Formula; Space group; System; Theory; Remark; Result
thallium lithium aluminum hydride (Tl2LiAlH6); Fm-3m, #225; -; LAK; -; "direction-averaged hole mass mh (harmonic mean) 0.497 m_0; median of the energy distribution of optical transitions 5.564 eV"
NaNbO3; P4mm; +1.8% shear strain between [001] and [110]; DFT-PBEsol; doubtful; direction-averaged hole mass mh (harmonic mean) 1.590 m_0
Co2BiAsS2; P2_1, #4; using the Ir2BiAsS2 cell parameters; PBEsol+U; -; direction-averaged hole mass mh (harmonic mean) 0.348 m_0
indium scandium zinc oxide (InScZnO4); R3m, #160; -; revTPSS; -; direction-averaged hole mass mh (harmonic mean) 1.983 m_0